With GGA-PBEsol, we obtain for Cu$_3$Ag$_2$ in R-3m (+1.12% shear, axes [1-100] and [0001]) a density of states within about 0.2 eV of the Fermi level of 0.283 states/eV per atom, an energy relative to the unstrained cell of 0.212 meV/atom and a shear stress of 0.417 GPa. With LAK, we obtain for Ni$_2$Ge in P6$_3$/mmc (in the unit cell of Pt$_2$Ge) a density of states within about 0.2 eV of the Fermi level of 0.640 states/eV per atom, a spin polarisation near the Fermi level of -28.83 % and a largest spin moment on one atom of 0.701 μB. Calculations on NbWSi4 in Amm2 (+2.4% biaxial strain in the (010) plane) with r²SCAN yield a density of states within about 0.2 eV of the Fermi level of 0.550 states/eV per atom and a mean in-plane stress, positive in tension of 7.368 GPa. Calculations on Bi2P2Te3 in R-3m with GGA-PBEsol (remark: doubtful) yield a density of states within about 0.2 eV of the Fermi level of 0.157 states/eV per atom. With PW91, we obtain for δ-VN a density of states within about 0.2 eV of the Fermi level of 0.865 states/eV per atom and a mean Fermi velocity of 4.332 10⁵ m/s. As measured, Ti (P63/mmc) has a shear modulus of 44.8 GPa (polycrystal, annealed) and a Young's modulus of 107 GPa (>99% pure). With GGA-PBE, we obtain for hcp Ti a density of states within about 0.2 eV of the Fermi level of 1.082 states/eV per atom, a shear modulus (Hill average) of 45.82 GPa, a Young's modulus (Hill average) of 121.0 GPa and an energy relative to the fcc structure of -57.67 meV/atom. Calculations on Ga$_2$PSb in R3m (-3% equibiaxial strain in (0001), other strain components zero) with DFT-LDA yield a density of states within about 0.2 eV of the Fermi level of 0.044 states/eV per atom, an energy relative to the unstrained cell of 23.73 meV/atom and a mean in-plane stress, positive in tension of -5.748 GPa. Measurements on TiN (Fm-3m) find a shear modulus of 176.2 GPa, a Young's modulus of 340 GPa, a C12 of 165 GPa (cubic) and a C44 of 163 GPa (cubic). Calculations on δ-TiN with GGA-PBE yield a density of states within about 0.2 eV of the Fermi level of 0.426 states/eV per atom, a mean Fermi velocity of 7.005 10⁵ m/s, a shear modulus (Hill average) of 185.1 GPa, a Young's modulus (Hill average) of 454.1 GPa, an elastic constant C12 of 127.3 GPa and an elastic constant C44 of 162.4 GPa. With GFN1-xTB (tight binding), we obtain for GeSi$_3$C$_3$Sn in P3m1 ((11-20) plane strained biaxially by +2.4%) a density of states within about 0.2 eV of the Fermi level of 0.137 states/eV per atom, an energy relative to the unstrained cell of 14.71 meV/atom and a mean in-plane stress, positive in tension of 6.802 GPa. Calculations on TaTiSiGe in Pmmn (+2.4% equibiaxial strain in (100), other strain components zero) with GGA-PBE yield a density of states within about 0.2 eV of the Fermi level of 0.479 states/eV per atom, an energy relative to the unstrained cell of 16.61 meV/atom and a mean in-plane stress, positive in tension of 6.754 GPa. Calculations on Cu$_3$Mg$_2$O$_5$ in I-4m2 with GGA-PBEsol yield a density of states within about 0.2 eV of the Fermi level of 0.751 states/eV per atom, a spin polarisation near the Fermi level of -24.76 % and a largest spin moment on one atom of 0.286 μB. Calculations on NbTaCN in P-6m2 ((0001) plane strained biaxially by +2%) with GGA-PBE yield a density of states within about 0.2 eV of the Fermi level of 0.513 states/eV per atom. Calculations on SiBiI in P3m1 with r²SCAN yield a density of states within about 0.2 eV of the Fermi level of 0.522 states/eV per atom and a mean Fermi velocity of 5.536 10⁵ m/s. Calculations on TiSi in Cmmm with r²SCAN yield a density of states within about 0.2 eV of the Fermi level of 0.512 states/eV per atom. Calculations on AlCo in P3m1 with WC yield a density of states within about 0.2 eV of the Fermi level of 0.890 states/eV per atom, a mean Fermi velocity of 2.435 10⁵ m/s, a spin polarisation near the Fermi level of -41.54 % and a largest spin moment on one atom of 1.241 μB. With GGA-PBEsol, we obtain for Sn$_2$Si$_3$C$_2$Ge$_3$ in R3m ((0001) plane strained biaxially by -2.4%) a density of states within about 0.2 eV of the Fermi level of 0.247 states/eV per atom, an energy relative to the unstrained cell of 9.668 meV/atom and a mean in-plane stress, positive in tension of -2.815 GPa. Calculations on HfZrV2Si4 in Pmm2 with GGA-PBE yield a density of states within about 0.2 eV of the Fermi level of 0.499 states/eV per atom. With GGA-PBE, we obtain for Ga$_3$N$_2$P in P3m1 a density of states within about 0.2 eV of the Fermi level of 0.075 states/eV per atom. With DFT-LDA, we obtain for Mn$_4$Te$_3$Se in Pm-3m (remark: not the ground state) a density of states within about 0.2 eV of the Fermi level of 0.842 states/eV per atom, a spin polarisation near the Fermi level of -49.96 % and a largest spin moment on one atom of 4.193 μB. With WC, we obtain for CdMg in P3m1 ((0001) plane strained biaxially by +3%) (remark: doubtful: the k-mesh, or the interpolation on it, may be too coarse) a density of states within about 0.2 eV of the Fermi level of 0.413 states/eV per atom. With r2SCAN+rVV10, we obtain for Cu2CdHfO4 in P4mm a density of states within about 0.2 eV of the Fermi level of 0.176 states/eV per atom. With WC, we obtain for AlIr$_2$Mg in Fm-3m (in the unit cell of MgIr$_2$Si) a density of states within about 0.2 eV of the Fermi level of 0.298 states/eV per atom and a mean Fermi velocity of 9.004 10⁵ m/s. With GGA-PBE, we obtain for Ni$_4$Nb in I4/m a density of states within about 0.2 eV of the Fermi level of 1.105 states/eV per atom. With PW91, we obtain for NbZr$_2$Hf$_2$N$_5$ in I4/mmm a density of states within about 0.2 eV of the Fermi level of 0.313 states/eV per atom.